{"formula": "ZrGeSi", "sg": "F222", "xc": "r2SCAN", "lattice constant a [Å]": 5.176, "lattice constant b [Å]": 8.849, "lattice constant c [Å]": 9.077, "density [g/cm³]": 6.133, "mean distance to the nearest neighbour [Å]": 2.694, "mean distance from Zr to its 10 nearest neighbours [Å]": 2.879}
{"formula": "CsRbSCl6", "sg": "F-43m", "case": "V substituting for S, 1 in 4", "xc": "PBEsol", "substitution energy [eV]": -4.63}
{"formula": "rhombohedral ordered LiTa0.5Nb0.5O3", "sg": "R3", "case": "neutral V_Ta center, supercell size: 40 atoms", "xc": "PBE", "largest spin moment on one atom [μB]": 0.821}
{"formula": "3C-Ag", "case": "neutral C_i center, supercell size: 27 atoms", "xc": "PBE", "remark": "doubtful", "density of states within about 0.4 eV of the Fermi level [states/eV per atom]": 0.296}
{"formula": "rhombohedral Al2O3(11-20)", "sg": "R-3", "case": "9.7 Å thick film", "xc": "HSE06@PBE", "calculated smallest direct gap [eV]": 5.430, "experimental value": "bulk Al2O3 (α, R-3c): band gap = 8.8 eV (300 K)"}
{"formula": "monoclinic ordered Hf0.25Zr0.5Ti0.25Si2", "sg": "Cm", "case": "neutral V_Si center (site 7 of 8), supercell size: 36 atoms", "xc": "r2SCAN", "density of states within about 0.4 eV of the Fermi level [states/eV per atom]": 0.234}
{"formula": "CdCl2-type CoCl2", "xc": "MS2", "net moment [μB per atom]": 1.00}
{"formula": "orthorhombic CoLi2Cl4", "sg": "Cmmm", "case": "Fe_Co center, 1 out of 4", "xc": "PBEsol", "lattice constant a [Å]": 7.178, "lattice constant b [Å]": 10.18, "lattice constant c [Å]": 3.468, "mean distance from the doped site to its 6 nearest neighbours [Å]": 2.417}
{"formula": "trigonal ordered In0.5Al0.5As0.5Sb0.5", "sg": "P3m1", "case": "Ge_In center, 1 out of 9", "xc": "PBEsol", "calculated gap between filled and empty levels [eV]": 0.000}
{"formula": "triclinic SiO2", "sg": "P-1", "xc": "PBE", "lattice constant a [Å]": 5.050, "lattice constant b [Å]": 7.503, "lattice constant c [Å]": 7.541}
{"formula": "cubic B4P3N", "sg": "P-43m", "xc": "PBE", "remark": "doubtful", "static permittivity": 9.6}
{"formula": "CuGaI4", "sg": "C2/m", "xc": "PBE+D3(BJ)", "bulk modulus [GPa]": 22}
{"formula": "trigonal AlIn2AsSb2", "sg": "P3m1", "case": "Se_Sb center (next to 1 Al and 3 In), 1 out of 8", "xc": "r2SCAN", "substitution energy [eV]": -0.39}
{"formula": "trigonal Nb2W", "sg": "P-3m1", "case": "neutral V_W center, 27-atom supercell under +1% (0001) biaxial strain ({111} of the parent cubic lattice)", "xc": "PBE", "mean outward shift of the defect site's first shell of neighbours [Å]": -0.045, "largest shift of a host atom [Å]": 0.068}
{"formula": "hexagonal SnNbS2", "sg": "P6_3/mmc", "case": "Al_Sn center, 1 out of 8", "xc": "PBE", "density of states within about 0.4 eV of the Fermi level [states/eV per atom]": 0.347}
{"formula": "rhombohedral AlScO3(11-20)", "sg": "R3c", "case": "5.1 Å thick film", "xc": "PBE", "mean distance to the nearest neighbour [Å]": 1.880, "distance between the film's outermost nuclei [Å]": 4.156, "shortest distance between two atoms [Å]": 1.784}
{"formula": "monoclinic Au4O3S3(100)", "sg": "C2", "case": "17.1 Å thick film", "xc": "PBEsol", "remark": "doubtful: it includes the strain energy of another functional's geometry", "surface energy [J/m²]": 1.12}
{"formula": "InSbSeTe2", "sg": "Pm", "xc": "PET-MAD-S 1.6+D3(BJ) (machine-learned potential)", "elastic Debye temperature [K]": 168.4}
{"formula": "ZrTiN2I2", "sg": "Pmm2", "xc": "MACE-MPA-0+D3(BJ) (machine-learned potential)", "volume [Å³ per atom]": 22.6}
{"formula": "nevskite (BiSe)", "case": "Te_Se center (site 1 of 3), 1 out of 18", "xc": "LDA", "remark": "doubtful: it includes the strain energy of another functional's geometry", "substitution energy [eV]": 0.34}
{"formula": "zinc-blende AlP", "xc": "HSE03", "calculated band gap [eV]": 2.16, "experimental value": "band gap = 2.42 eV (cubic)"}
{"formula": "trigonal ZrHf2Se3Te3", "sg": "P3m1", "case": "Ta_Hf center (site 2 of 2), 1 out of 8", "xc": "PET-OMAD-S (machine-learned potential)", "remark": "doubtful: it includes the strain energy of another functional's geometry", "substitution energy [eV]": 1.75}
{"formula": "tetragonal Mn2BaP2(101)", "sg": "I4/mmm", "case": "7.2 Å thick film", "xc": "PBEsol", "mean distance to the nearest neighbour [Å]": 2.415, "distance between the film's outermost nuclei [Å]": 6.037, "shortest distance between two atoms [Å]": 2.216}
{"formula": "InGaAl2N4", "sg": "Cm", "xc": "LDA", "calculated widest gap near the Fermi level [eV]": 1.885, "calculated gap between filled and empty levels [eV]": 1.885}
{"formula": "rhombohedral ordered PbSe0.5Te0.5", "sg": "R-3m", "case": "neutral Te_Se center, pure-element reservoirs, 28-atom supercell", "xc": "LDA", "remark": "doubtful", "defect formation energy [eV]": 0.39}
{"formula": "brucite-type CdH2O2", "case": "neutral V_O center, supercell size: 30 atoms", "xc": "r2SCAN+rVV10", "mean outward shift of the defect site's first shell of neighbours [Å]": -1.169, "largest shift of a host atom [Å]": 1.169}
{"formula": "NbPO5", "sg": "P4/nmm", "case": "neutral O vacancy (next to 1 Nb), 28-atom cell", "xc": "PBEsol", "net spin moment of the cell [μB]": 2}
{"formula": "orthorhombic ordered W0.5Mo0.5S1.5Te0.5", "sg": "Pmn2_1", "case": "ultrathin sheet, 2-layer", "xc": "PBE+D3(BJ)", "cleavage energy [J/m²]": 0.64}
{"formula": "tetragonal CoRhFe2(110)", "sg": "P4/mmm", "case": "8.2 Å thick film", "xc": "PBE", "density of states within about 0.2 eV of the Fermi level [states/eV per atom]": 0.739, "spin polarisation near the Fermi level [%]": -55.98, "largest spin moment on one atom [μB]": 3.022}
{"formula": "Ag3Ni2", "case": "(100) surface slab, ~8 Å thick, outermost Ag replaced by Au", "xc": "PBEsol", "mean distance to the nearest neighbour [Å]": 2.551, "height between the outermost atoms [Å]": 6.182, "distance from a replaced site to the nearest atom of the rest of the film [Å]": 2.538}
{"formula": "B20 NiSi", "case": "neutral Ni_Si center, supercell size: 32 atoms", "xc": "PBEsol", "mean outward shift of the defect site's first shell of neighbours [Å]": 0.141, "largest shift of a host atom [Å]": 0.173}
{"formula": "GeBi2SeTe3", "sg": "R3m", "case": "sheet, 1 layer", "xc": "rev-vdW-DF2", "remark": "doubtful", "ionization potential [eV]": 4.75}